Simulation summary

When an In atom (with a share of the trapped electrons; neighbours O at 2.04, 2.19, 2.32 and 2.40 Å; nearest metal In at 2.90 Å; 5.04 Å from the defect) at an O vacancy holding one H (charge -1; as H on metal; the missing O was bonded to 3 In; nearest metals In at 2.0 Å, In at 2.2 Å, In at 2.3 Å, Ga at 3.2 Å and Zn at 3.6 Å) in amorphous InGaZnO4 of low density (4.75 g/cm³) is calculated with r²SCAN (remark: a learned potential made the glass; it may ionize in a larger cell; metals trap two of the electrons, and in HSE06 such forms are almost never as stable as charge +1), the increase in s-electron count within the atomic sphere relative to the same atom without the defect is 0.11.